We ran r2SCAN+rVV10 on VRuPdSi3 (Pmm2) and found that its formation energy is -0.30 eV/atom.

When orthorhombic ordered Sn0.5Ge0.5O2 (Cmmm) (biaxially strained by -2.4% in the (100) plane) is calculated with mBEEF, the hole mass (harmonic mean over directions) is 1.351 m_e, the energy relative to the unstrained cell is 25.77 meV/atom and the mean in-plane stress, positive in tension is -14.13 GPa.

When tetragonal K2SnBr6 (I4/m) (at the lattice parameters of K2GeBr6) is calculated with GGA-PBEsol (remark: doubtful), the hole mass (harmonic mean over directions) is 1.310 m_e.

We ran r²SCAN on tetragonal LaHgGa2Al4 (P4/mmm) and found that its volume is 20.6 Å³/atom.

We ran r2SCAN+rVV10 on Ge3S2Te4 (P3m1) (at 3 GPa) and found that its density of states within about 0.2 eV of the Fermi level is 0.559 states/eV per atom.

When orthorhombic SrCo2O3 (Cmmm) is calculated with BEEF-vdW, the formation energy is -1.46 eV/atom.

When monoclinic Sn3Hg3Se2Te4 (Cm) is calculated with r2SCAN+rVV10, the volume is 28.0 Å³/atom.

When monoclinic Cd5SnS5Se (Pm) is calculated with PET-OMat-S (machine-learned potential), the volume is 22.0 Å³/atom.

We ran MS-B86bl on hexagonal TiPtAl (P63/mmc) and found that its formation energy is -0.98 eV/atom.

When trigonal LaTiPt2Ge2 (P-3m1) is calculated with r²SCAN, the density is 10.42 g/cm³, the mean distance to the nearest neighbour is 2.677 Å, the lattice constant a is 4.320 Å, the lattice constant c is 7.118 Å and the mean distance from the Pt site to its 7 nearest neighbours is 2.665 Å.

When cubic RhLi7 (Fm-3m) is calculated with rSCAN, the density of states within about 0.2 eV of the Fermi level is 0.367 states/eV per atom.

We ran WC on HgCu3S3Te (P3m1) and found that its density of states within about 0.2 eV of the Fermi level is 0.592 states/eV per atom.

We ran r²SCAN on cubic MoCu3S4 (P-43m) and found that its bulk modulus is 42 GPa.

We ran r2SCAN+SOC on tetragonal Li10SnP2S12 (P42mc) and found that its hole mass (harmonic mean over directions) is 2.887 m_e.

When rhombohedral CuMn2GeO6 (R3) is calculated with r²SCAN, the formation energy is -1.71 eV/atom.

When orthorhombic Ag2CrO3 (Pnna) is calculated with r²SCAN, the largest spin moment on one atom is 2.710 μB.